Calculated properties

At the optB88-vdW//rev-vdW-DF2 level, the bond scission of adsorbed CH2OH that gives CHOH* and H* on ruthenium (0001) (remark: not checked against measurements) shows a ΔE_rxn (species adsorbed separately) of -0.21 eV.
At the RPBE//rev-vdW-DF2 level, the reaction Mo(Cp)* → Mo* + (Cp)* on Mo(110) (remark: this method puts whole depositions too far uphill) shows a ΔE_rxn (species adsorbed separately) of -0.12 eV.
According to optB88-vdW//r²SCAN+rVV10, the reaction MoCl4* + H2 → MoHCl3* + HCl on model SiOCH (amorphous SiO2, methylated, Si-CH3: 2.8/nm², OH: 1.4/nm²) after the step MoCl5 + O-H* → O-MoCl4* + HCl (1.45 nm² of surface per supercell) (remark: not checked against measurements; one patch of a glass that a learned potential made; the reference surface relaxed to a lower form; the slab may have a lower form) has a reaction energy including product desorption, relative to the separated reactants of 0.96 eV.